trigonal KRhCdH6 (potassium rhodium cadmium hydride) in #149
functional: DFT-r2SCAN
electron DOS effective mass: 1.4 m_e
electron effective density of states (Nc) at 300 K: 4.1e+19 cm^-3
E_CB2 − E_CB1: 1.67 eV
effective hole mass: 1.0 m_e
hole DOS mass mdh: 1.7 m_e
effective density of states in the valence band at 300 K: 5.6e+19 cm^-3

rhombohedral Cs6PbCl8 (cesium lead chloride) in #148
functional: r2SCAN+rVV10
electron DOS effective mass: 4.9 m_e
electron effective density of states (Nc) at 300 K: 2.7e+20 cm^-3
E_CB2 − E_CB1: 0.05 eV
effective hole mass: 15 m_e
hole DOS mass mdh: 11 m_e
effective density of states in the valence band at 300 K: 8.6e+20 cm^-3

monoclinic C6H6Br2Cl2CuN4 in #15
functional: r2SCAN+rVV10
electron DOS effective mass: 16 m_e
electron effective density of states (Nc) at 300 K: 1.6e+21 cm^-3
energy difference from the first conduction band to the next with the same spin: 0.00 eV
effective hole mass: 5.6 m_e
hole DOS mass mdh: 7.8 m_e
effective density of states in the valence band at 300 K: 5.5e+20 cm^-3

ScAlWO6 in P-31c
functional: DFT-r2SCAN
electron DOS effective mass: 3.3 m_e
electron effective density of states (Nc) at 300 K: 1.5e+20 cm^-3
E_CB2 − E_CB1: 0.16 eV
effective hole mass: 2.7 m_e
hole DOS mass mdh: 8.9 m_e
effective density of states in the valence band at 300 K: 6.6e+20 cm^-3

monoclinic Na2VO8P2 in #14
functional: r2SCAN+U
electron DOS effective mass: 14 m_e
electron effective density of states (Nc) at 300 K: 1.4e+21 cm^-3
energy difference from the first conduction band to the next with the same spin: 0.00 eV
separation between Ec↑ and Ec↓: 0.02 eV
effective hole mass: 8.6 m_e
hole DOS mass mdh: 5.0 m_e

trigonal SrCaVF6 (strontium calcium vanadium fluoride) in #163
functional: r2SCAN+U
electron DOS effective mass: 0.36 m_e
electron effective density of states (Nc) at 300 K: 5.3e+18 cm^-3
energy difference from the first conduction band to the next with the same spin: 1.32 eV
separation between Ec↑ and Ec↓: 0.22 eV
hole DOS mass mdh: 40 m_e
effective density of states in the valence band at 300 K: 6.4e+21 cm^-3

wurtzite LiBr in #186
functional: DFT-r2SCAN
electron DOS effective mass: 0.42 m_e
electron effective density of states (Nc) at 300 K: 6.7e+18 cm^-3
E_CB2 − E_CB1: 1.90 eV
effective hole mass: 2.1 m_e
hole DOS mass mdh: 2.6 m_e
effective density of states in the valence band at 300 K: 1.1e+20 cm^-3

tetragonal Cs2InSn2Br7 (cesium indium tin bromide) in #139
functional: r2SCAN+rVV10
electron DOS effective mass: 0.84 m_e
electron effective density of states (Nc) at 300 K: 1.9e+19 cm^-3
E_CB2 − E_CB1: 0.00 eV
effective hole mass: 0.18 m_e
hole DOS mass mdh: 0.48 m_e
effective density of states in the valence band at 300 K: 8.5e+18 cm^-3

monoclinic Ca2Ge3O8 in #12
functional: DFT-r2SCAN
electron DOS effective mass: 0.40 m_e
electron effective density of states (Nc) at 300 K: 6.3e+18 cm^-3
E_CB2 − E_CB1: 2.88 eV
effective hole mass: 4.2 m_e
hole DOS mass mdh: 9.6 m_e
effective density of states in the valence band at 300 K: 7.5e+20 cm^-3

monoclinic Sr3Ta2O8 (strontium tantalum oxide) in #15
functional: DFT-r2SCAN
electron DOS effective mass: 4.4 m_e
electron effective density of states (Nc) at 300 K: 2.3e+20 cm^-3
E_CB2 − E_CB1: 0.05 eV
effective hole mass: 8.5 m_e
hole DOS mass mdh: 12 m_e
effective density of states in the valence band at 300 K: 1e+21 cm^-3

monoclinic C6H6N4S4 in #15
functional: r2SCAN+rVV10
electron DOS effective mass: 4.1 m_e
electron effective density of states (Nc) at 300 K: 2e+20 cm^-3
E_CB2 − E_CB1: 0.00 eV
effective hole mass: 8.9 m_e
hole DOS mass mdh: 12 m_e
effective density of states in the valence band at 300 K: 9.9e+20 cm^-3

tetragonal LiCdWF8 (lithium cadmium tungsten fluoride) in #82
functional: r2SCAN+U
electron DOS effective mass: 6.8 m_e
electron effective density of states (Nc) at 300 K: 4.4e+20 cm^-3
energy difference from the first conduction band to the next with the same spin: 1.15 eV
separation between Ec↑ and Ec↓: 0.20 eV
effective hole mass: 9.1 m_e
hole DOS mass mdh: 8.2 m_e

tetragonal CuSr2O2IBr in #107
functional: r2SCAN+rVV10
electron DOS effective mass: 2.2 m_e
electron effective density of states (Nc) at 300 K: 8.3e+19 cm^-3
energy difference from the first conduction band to the next with the same spin: 3.70 eV
effective hole mass: 0.62 m_e
hole DOS mass mdh: 2.3 m_e
effective density of states in the valence band at 300 K: 8.5e+19 cm^-3

monoclinic FeBa2As2O6 in #12
functional: r2SCAN+U
electron DOS effective mass: 2.2 m_e
electron effective density of states (Nc) at 300 K: 8.1e+19 cm^-3
energy difference from the first conduction band to the next with the same spin: 0.00 eV
separation between Ec↑ and Ec↓: 0.02 eV
effective hole mass: 15 m_e
hole DOS mass mdh: 13 m_e

triclinic C10H12BrNO4 in #2
functional: r2SCAN+rVV10
electron DOS effective mass: 10 m_e
electron effective density of states (Nc) at 300 K: 8.2e+20 cm^-3
E_CB2 − E_CB1: 0.06 eV
effective hole mass: 15 m_e
hole DOS mass mdh: 11 m_e
effective density of states in the valence band at 300 K: 9.1e+20 cm^-3

CaSmCuO3Cl in P4/nmm
functional: DFT-r2SCAN
electron DOS effective mass: 2.7 m_e
electron effective density of states (Nc) at 300 K: 1.1e+20 cm^-3
energy difference from the first conduction band to the next with the same spin: 0.00 eV
effective hole mass: 0.54 m_e
hole DOS mass mdh: 2.6 m_e
effective density of states in the valence band at 300 K: 1e+20 cm^-3